Relaxed structures from a DFT study of RuH(PF3)2 adsorbed on Al/Ru-terminated RuAl(110)

They can include metastable forms and reference structures, such as a clean host or a free molecule. Learned potentials proposed many of the starting structures, and made any amorphous part.

A slab (Al32F6HP2Ru33), relaxed in rev-vdW-DF2 with the first 32 atoms held:
74
Lattice="10.3674 0 0 -3.4558 9.7744 0 0 0 25" pbc="T T F"
Ru 0.864 1.222 6
Al 3.456 1.222 6
Ru 6.048 1.222 6
Al 8.639 1.222 6
Al 0 3.665 6
Ru 2.592 3.665 6
Al 5.184 3.665 6
Ru 7.776 3.665 6
Ru -0.864 6.109 6
Al 1.728 6.109 6
Ru 4.32 6.109 6
Al 6.912 6.109 6
Al -1.728 8.553 6
Ru 0.864 8.553 6
Al 3.456 8.553 6
Ru 6.048 8.553 6
Al 0 0 8.116
Ru 2.592 0 8.116
Al 5.184 0 8.116
Ru 7.776 0 8.116
Ru -0.864 2.444 8.116
Al 1.728 2.444 8.116
Ru 4.32 2.444 8.116
Al 6.912 2.444 8.116
Al -1.728 4.887 8.116
Ru 0.864 4.887 8.116
Al 3.456 4.887 8.116
Ru 6.048 4.887 8.116
Ru -2.592 7.331 8.116
Al 0 7.331 8.116
Ru 2.592 7.331 8.116
Al 5.184 7.331 8.116
Ru 0.864 1.217 10.244
Al 3.446 1.204 10.244
Ru 6.044 1.233 10.207
Al 8.644 1.232 10.216
Al -0.01 3.659 10.238
Ru 2.597 3.669 10.201
Al 5.182 3.677 10.206
Ru 7.771 3.663 10.195
Ru -0.877 6.105 10.206
Al 1.713 6.096 10.218
Ru 4.311 6.121 10.206
Al 6.901 6.102 10.198
Ru 0.877 8.547 10.22
Ru 6.057 8.547 10.209
Al -1.713 8.559 10.236
Al 3.463 8.567 10.207
Al 5.187 0.003 12.321
Ru 7.761 0.014 12.29
Al 1.828 2.482 12.299
Ru 4.394 2.463 12.297
Al 6.946 2.471 12.319
Al 8.64 4.815 12.305
Ru 0.846 4.906 12.321
Al 3.454 4.884 12.329
Ru 6.035 4.902 12.296
Ru 7.769 7.236 12.287
Al 0.009 7.317 12.301
Ru 2.631 7.322 12.284
Al 5.189 7.348 12.34
Al 6.944 9.678 12.333
Ru 9.507 2.373 12.393
Ru -0.85 9.723 12.529
H 9.585 1.274 13.93
Ru 0.852 1.501 14.272
P -0.578 9.363 14.643
F 0.626 4.653 15.125
F 0.804 8.895 15.293
P 0.149 3.162 15.483
F -1.484 8.336 15.452
F 2.68 0.824 15.712
F 8.99 3.513 15.716
F 0.606 3.208 17

A slab (Al32F6HP2Ru33), relaxed in rev-vdW-DF2 with the first 32 atoms held:
74
Lattice="10.3674 0 0 -3.4558 9.7744 0 0 0 25" pbc="T T F"
Ru 0.864 1.222 6
Al 3.456 1.222 6
Ru 6.048 1.222 6
Al 8.639 1.222 6
Al 0 3.665 6
Ru 2.592 3.665 6
Al 5.184 3.665 6
Ru 7.776 3.665 6
Ru -0.864 6.109 6
Al 1.728 6.109 6
Ru 4.32 6.109 6
Al 6.912 6.109 6
Al -1.728 8.553 6
Ru 0.864 8.553 6
Al 3.456 8.553 6
Ru 6.048 8.553 6
Al 0 0 8.116
Ru 2.592 0 8.116
Al 5.184 0 8.116
Ru 7.776 0 8.116
Ru -0.864 2.444 8.116
Al 1.728 2.444 8.116
Ru 4.32 2.444 8.116
Al 6.912 2.444 8.116
Al -1.728 4.887 8.116
Ru 0.864 4.887 8.116
Al 3.456 4.887 8.116
Ru 6.048 4.887 8.116
Ru -2.592 7.331 8.116
Al 0 7.331 8.116
Ru 2.592 7.331 8.116
Al 5.184 7.331 8.116
Ru 0.875 1.22 10.199
Al 3.465 1.234 10.199
Ru 6.06 1.226 10.213
Al 8.65 1.232 10.203
Al -0.013 3.651 10.196
Ru 2.571 3.665 10.194
Al 5.177 3.674 10.233
Ru 7.762 3.664 10.194
Ru -0.863 6.094 10.208
Al 1.732 6.131 10.237
Al 6.901 6.106 10.235
Al -1.731 8.539 10.223
Al 3.443 8.541 10.248
Ru 0.857 8.56 10.22
Ru 6.049 8.57 10.193
Ru 4.315 6.112 10.258
Al 0.026 0.001 12.328
Ru 2.6 0.053 12.284
Ru 7.775 0.111 12.294
Ru -0.848 2.439 12.298
Ru 4.343 2.432 12.343
Al 1.727 2.458 12.331
Al 6.926 2.502 12.328
Al 3.275 4.84 12.288
Ru 0.738 4.87 12.283
Al 8.552 4.859 12.316
Ru -2.571 7.319 12.309
Al -0.01 7.351 12.321
Al 5.2 7.513 12.301
Al 1.744 9.762 12.32
Ru 5.974 4.917 12.449
Ru 2.579 7.315 12.556
H 4.706 3.823 13.392
Ru 4.647 6.043 14.129
P 2.224 7.574 14.68
F 7.659 6.691 15.312
F 0.767 7.675 15.321
P 6.348 5.805 15.504
F 2.844 8.796 15.486
F 2.735 6.435 15.728
F 7.078 4.43 15.802
F 6.074 6.214 17.011

A slab (Al32F6HP2Ru33), relaxed in rev-vdW-DF2 with the first 32 atoms held:
74
Lattice="10.3674 0 0 -3.4558 9.7744 0 0 0 25" pbc="T T F"
Ru 0.864 1.222 6
Al 3.456 1.222 6
Ru 6.048 1.222 6
Al 8.639 1.222 6
Al 0 3.665 6
Ru 2.592 3.665 6
Al 5.184 3.665 6
Ru 7.776 3.665 6
Ru -0.864 6.109 6
Al 1.728 6.109 6
Ru 4.32 6.109 6
Al 6.912 6.109 6
Al -1.728 8.553 6
Ru 0.864 8.553 6
Al 3.456 8.553 6
Ru 6.048 8.553 6
Al 0 0 8.116
Ru 2.592 0 8.116
Al 5.184 0 8.116
Ru 7.776 0 8.116
Ru -0.864 2.444 8.116
Al 1.728 2.444 8.116
Ru 4.32 2.444 8.116
Al 6.912 2.444 8.116
Al -1.728 4.887 8.116
Ru 0.864 4.887 8.116
Al 3.456 4.887 8.116
Ru 6.048 4.887 8.116
Ru -2.592 7.331 8.116
Al 0 7.331 8.116
Ru 2.592 7.331 8.116
Al 5.184 7.331 8.116
Ru 0.846 1.226 10.203
Al 3.442 1.211 10.211
Ru 6.033 1.224 10.207
Al 8.623 1.208 10.212
Al 0.008 3.687 10.215
Ru 2.591 3.651 10.194
Al 5.198 3.682 10.245
Ru 7.786 3.656 10.223
Ru -0.864 6.125 10.209
Al 1.732 6.113 10.249
Ru 4.324 6.109 10.248
Al 6.907 6.088 10.244
Al 3.455 8.545 10.211
Ru 6.063 8.549 10.198
Al -1.719 8.568 10.193
Ru 0.873 8.55 10.195
Ru 7.737 0 12.294
Ru -0.842 2.422 12.279
Al 1.738 2.428 12.324
Ru 4.331 2.367 12.294
Al 6.921 2.437 12.321
Al 3.434 4.759 12.278
Al -1.727 4.895 12.309
Ru 0.828 4.877 12.33
Al 0.099 7.343 12.315
Ru -2.482 7.371 12.286
Al 5.334 7.359 12.304
Al 1.689 9.737 12.323
Ru -0.895 9.761 12.302
Al 6.881 9.773 12.335
Ru 2.692 7.372 12.414
Ru 6.071 4.881 12.575
H 3.615 7.714 14.039
Ru 4.047 6.075 14.197
P 6.504 4.619 14.683
F 1.099 5.003 15.099
F 7.987 4.622 15.274
F 6.016 3.338 15.489
P 2.311 5.981 15.493
F 5.947 5.696 15.772
F 1.413 7.235 15.85
F 2.494 5.43 16.967

A slab (Al32F6HP2Ru33), relaxed in rev-vdW-DF2 with the first 32 atoms held:
74
Lattice="10.3674 0 0 -3.4558 9.7744 0 0 0 25" pbc="T T F"
Ru 0.864 1.222 6
Al 3.456 1.222 6
Ru 6.048 1.222 6
Al 8.639 1.222 6
Al 0 3.665 6
Ru 2.592 3.665 6
Al 5.184 3.665 6
Ru 7.776 3.665 6
Ru -0.864 6.109 6
Al 1.728 6.109 6
Ru 4.32 6.109 6
Al 6.912 6.109 6
Al -1.728 8.553 6
Ru 0.864 8.553 6
Al 3.456 8.553 6
Ru 6.048 8.553 6
Al 0 0 8.116
Ru 2.592 0 8.116
Al 5.184 0 8.116
Ru 7.776 0 8.116
Ru -0.864 2.444 8.116
Al 1.728 2.444 8.116
Ru 4.32 2.444 8.116
Al 6.912 2.444 8.116
Al -1.728 4.887 8.116
Ru 0.864 4.887 8.116
Al 3.456 4.887 8.116
Ru 6.048 4.887 8.116
Ru -2.592 7.331 8.116
Al 0 7.331 8.116
Ru 2.592 7.331 8.116
Al 5.184 7.331 8.116
Ru 0.868 1.213 10.207
Al 3.448 1.22 10.213
Ru 6.048 1.227 10.21
Al 8.655 1.238 10.169
Al -0.004 3.657 10.188
Ru 2.591 3.671 10.232
Al 5.184 3.673 10.212
Ru 7.768 3.662 10.2
Ru -0.865 6.108 10.221
Al 1.719 6.099 10.202
Ru 4.292 6.115 10.237
Al 6.907 6.1 10.211
Ru 0.878 8.54 10.234
Al -1.716 8.554 10.22
Al 3.46 8.553 10.244
Ru 6.061 8.553 10.214
Ru 2.566 0.02 12.313
Al 5.153 0.041 12.276
Al 1.715 2.443 12.343
Ru 9.493 2.43 12.278
Ru 4.316 2.457 12.292
Ru 0.859 4.867 12.347
Ru 6.062 4.863 12.306
Al 8.634 4.865 12.297
Al -0.012 7.343 12.346
Al 5.223 7.293 12.277
Ru 7.767 7.336 12.298
Ru 7.79 0.013 12.367
Al 10.359 0.009 12.367
Al 6.916 2.434 12.366
Al 3.465 4.89 12.392
Ru 2.607 7.342 12.524
H 0.185 5.1 14.057
P 3.602 8.636 14.115
Ru 1.269 6.302 14.496
F -1.839 7.009 15.135
F 4.63 8.017 15.177
F 2.667 9.326 15.227
F -0.448 8.946 15.252
P -0.321 7.376 15.449
F 2.428 6.322 16.022
F -0.437 7.356 17.016

A slab (Al32F6HP2Ru33), relaxed in rev-vdW-DF2 with the first 32 atoms held:
74
Lattice="10.3674 0 0 -3.4558 9.7744 0 0 0 25" pbc="T T F"
Ru 0.864 1.222 6
Al 3.456 1.222 6
Ru 6.048 1.222 6
Al 8.639 1.222 6
Al 0 3.665 6
Ru 2.592 3.665 6
Al 5.184 3.665 6
Ru 7.776 3.665 6
Ru -0.864 6.109 6
Al 1.728 6.109 6
Ru 4.32 6.109 6
Al 6.912 6.109 6
Al -1.728 8.553 6
Ru 0.864 8.553 6
Al 3.456 8.553 6
Ru 6.048 8.553 6
Al 0 0 8.116
Ru 2.592 0 8.116
Al 5.184 0 8.116
Ru 7.776 0 8.116
Ru -0.864 2.444 8.116
Al 1.728 2.444 8.116
Ru 4.32 2.444 8.116
Al 6.912 2.444 8.116
Al -1.728 4.887 8.116
Ru 0.864 4.887 8.116
Al 3.456 4.887 8.116
Ru 6.048 4.887 8.116
Ru -2.592 7.331 8.116
Al 0 7.331 8.116
Ru 2.592 7.331 8.116
Al 5.184 7.331 8.116
Ru 0.859 1.225 10.228
Al 3.443 1.202 10.23
Ru 6.042 1.224 10.216
Al 8.633 1.223 10.239
Al -0.004 3.668 10.231
Ru 2.599 3.666 10.204
Al 5.191 3.67 10.209
Ru 7.782 3.663 10.205
Ru -0.865 6.114 10.215
Al 1.725 6.105 10.204
Ru 4.313 6.109 10.21
Al 6.912 6.103 10.217
Ru 0.872 8.548 10.195
Ru 6.046 8.545 10.201
Al -1.714 8.572 10.227
Al 3.46 8.56 10.206
Ru 4.347 2.445 12.285
Al 1.751 2.525 12.313
Al 6.936 2.457 12.331
Ru 0.852 4.947 12.3
Al 3.454 4.882 12.343
Ru 6.036 4.888 12.308
Al 8.629 4.872 12.342
Ru -2.551 7.314 12.288
Ru 2.61 7.323 12.284
Al 5.204 7.322 12.326
Al 0.025 7.378 12.321
Al 6.814 9.717 12.299
Al 1.666 9.756 12.318
Ru 4.241 9.763 12.315
Ru 2.54 0.019 12.418
Ru -0.849 2.474 12.382
H -0.368 2.357 14.091
Ru 0.829 1.04 14.275
F 8.137 0.157 15.104
F 3.964 0.568 15.399
P 2.445 0.103 15.458
F -0.759 8.312 15.53
P 9.655 0.253 15.602
F 6.318 8.53 16.098
F 2.283 0.317 17.025
F 9.339 0.917 17

A slab (Al32F6HP2Ru33), relaxed in rev-vdW-DF2 with the first 32 atoms held:
74
Lattice="10.3674 0 0 -3.4558 9.7744 0 0 0 25" pbc="T T F"
Ru 0.864 1.222 6
Al 3.456 1.222 6
Ru 6.048 1.222 6
Al 8.639 1.222 6
Al 0 3.665 6
Ru 2.592 3.665 6
Al 5.184 3.665 6
Ru 7.776 3.665 6
Ru -0.864 6.109 6
Al 1.728 6.109 6
Ru 4.32 6.109 6
Al 6.912 6.109 6
Al -1.728 8.553 6
Ru 0.864 8.553 6
Al 3.456 8.553 6
Ru 6.048 8.553 6
Al 0 0 8.116
Ru 2.592 0 8.116
Al 5.184 0 8.116
Ru 7.776 0 8.116
Ru -0.864 2.444 8.116
Al 1.728 2.444 8.116
Ru 4.32 2.444 8.116
Al 6.912 2.444 8.116
Al -1.728 4.887 8.116
Ru 0.864 4.887 8.116
Al 3.456 4.887 8.116
Ru 6.048 4.887 8.116
Ru -2.592 7.331 8.116
Al 0 7.331 8.116
Ru 2.592 7.331 8.116
Al 5.184 7.331 8.116
Ru 0.874 1.205 10.206
Al 3.471 1.243 10.239
Al 8.636 1.242 10.232
Al -0.003 3.645 10.197
Al 5.165 3.645 10.236
Ru 2.587 3.667 10.226
Ru 7.765 3.69 10.197
Ru -0.851 6.096 10.19
Al 1.744 6.11 10.217
Ru 4.342 6.113 10.229
Al 6.931 6.14 10.2
Al -1.744 8.529 10.203
Ru 0.842 8.541 10.195
Al 3.446 8.555 10.228
Ru 6.025 8.574 10.208
Ru 6.044 1.227 10.26
Ru -0.815 2.447 12.344
Al 1.758 2.443 12.323
Al 6.957 2.627 12.334
Ru 0.807 4.857 12.28
Al 3.428 4.882 12.317
Al 8.629 4.905 12.317
Ru 6.032 4.997 12.266
Ru -2.591 7.33 12.316
Al -0.006 7.31 12.312
Al 1.554 9.663 12.288
Al 6.876 9.748 12.313
Ru -0.967 9.758 12.278
Ru 7.692 0.087 12.427
Al 5.169 7.417 12.351
Ru 2.606 7.294 12.453
Ru 4.359 2.459 12.594
H 9.001 1.041 13.311
Ru 6.192 1.02 14.015
P 2.445 7.406 14.621
P 4.003 2.814 14.709
F 2.581 3.131 15.349
F 1.037 7.466 15.365
F 3.078 8.669 15.448
F 4.807 3.938 15.488
F 3.085 6.305 15.567
F 4.361 1.626 15.761
